Ag<sub>2</sub>BaSb<sub>2</sub>Sr [P-3m1] by r²SCAN => shear modulus (Hill average) 29.68 GPa, Young's modulus (Hill average) 73.13 GPa, elastic constant C11 108.5 GPa, elastic constant C12 35.55 GPa, elastic constant C13 22.36 GPa
AgPd5Al4 [P4/mmm] by PET-OMat-S (machine-learned potential) => shear modulus (Hill average) 42.77 GPa, Young's modulus (Hill average) 116.2 GPa, elastic constant C11 169.4 GPa, elastic constant C12 118.8 GPa, elastic constant C13 123.8 GPa, elastic constant C33 157.6 GPa
C<sub>2</sub>ScY<sub>3</sub> [R-3m] by PET-MAD-S 1.6 (machine-learned potential) => shear modulus (Hill average) 33.94 GPa, Young's modulus (Hill average) 83.26 GPa, elastic constant C11 128.6 GPa, elastic constant C12 34.99 GPa, elastic constant C13 11.89 GPa, elastic constant C33 93.46 GPa
ordered Ba<sub>0.375</sub>Sr<sub>0.625</sub>Sn<sub>2</sub> [Pm] by r²SCAN => shear modulus (Hill average) 12.67 GPa, Young's modulus (Hill average) 31.98 GPa, highest zone-centre vibration of the computed cell 193.9 cm⁻¹, energy of mixing from BaSn2 and SrSn2 in the Pnma structure 23.89 meV/atom, Poisson's ratio (Hill average) 0.262, longitudinal speed of sound in a polycrystal 2.695 km/s
GaNb<sub>2</sub>P [R-3m] by PET-MAD-S 1.6 (machine-learned potential) => shear modulus (Hill average) 46.98 GPa, Young's modulus (Hill average) 125.8 GPa, elastic constant C11 213.1 GPa, elastic constant C12 85.59 GPa, elastic constant C13 108.2 GPa, elastic constant C33 152.5 GPa
Ta5Nb3Pt2 [Amm2] by MACE-MPA-0 (machine-learned potential) => shear modulus (Hill average) 55.53 GPa, Young's modulus (Hill average) 152.4 GPa, highest zone-centre vibration of the computed cell 186.7 cm⁻¹, energy of mixing from Nb4Pt and Ta4Pt in the Fmmm structure -0.771 meV/atom, Poisson's ratio (Hill average) 0.372, longitudinal speed of sound in a polycrystal 4.295 km/s
La2H2ClI3 [P3m1] by PET-OMat-S+D3(BJ) (machine-learned potential) => shear modulus (Hill average) 16.92 GPa, Young's modulus (Hill average) 41.81 GPa, elastic constant C11 76.84 GPa, elastic constant C12 20.59 GPa, elastic constant C13 7.67 GPa, elastic constant C33 34.30 GPa
GeMgTe<sub>2</sub> [R-3m] by PET-OMat-S (machine-learned potential) => shear modulus (Hill average) 26.69 GPa, Young's modulus (Hill average) 67.25 GPa, elastic constant C11 82.73 GPa, elastic constant C12 25.17 GPa, elastic constant C13 32.20 GPa, elastic constant C33 75.47 GPa
SrV2PdSe8 [P-3] by LDA+U => shear modulus (Hill average) 15.32 GPa, Young's modulus (Hill average) 41.56 GPa, elastic constant C11 65.10 GPa, elastic constant C12 39.50 GPa, elastic constant C13 39.43 GPa
Cu3ScIn2O6 [C2/m] by PET-OMAD-S (machine-learned potential) => shear modulus (Hill average) 40.77 GPa, Young's modulus (Hill average) 111.2 GPa, highest zone-centre vibration of the computed cell 661.9 cm⁻¹, Poisson's ratio (Hill average) 0.364, longitudinal speed of sound in a polycrystal 5.715 km/s, transverse speed of sound in a polycrystal 2.644 km/s
Ba3Sc2WO9 [P-3m1] by PET-OMat-S+D3(BJ) (machine-learned potential) => shear modulus (Hill average) 82.09 GPa, Young's modulus (Hill average) 203.8 GPa, elastic constant C11 242.1 GPa, elastic constant C12 77.32 GPa, elastic constant C13 73.34 GPa, elastic constant C33 248.9 GPa
Al<sub>3</sub>InP<sub>3</sub>Sb [Pmm2] by GGA-PBEsol => shear modulus (Hill average) 37.02 GPa, Young's modulus (Hill average) 94.76 GPa, highest zone-centre vibration of the computed cell 434.4 cm⁻¹, energy of mixing from In4P3Sb and Al4P3Sb in the Pmm2 structure 7.645 meV/atom, Poisson's ratio (Hill average) 0.280, Vickers hardness (empirical estimate) 5.590 GPa